DFT results

Calculations on orthorhombic Ge₃SSe₂SnTe in Amm2 with PBEsol (remark: doubtful: the cells may differ in a second way, such as a distortion that only some of them made, so their differences needn't come from the stated change) yield a relative energy vs. the Pm ordering with 62% heteroatomic pairs of 11.46 meV per atom.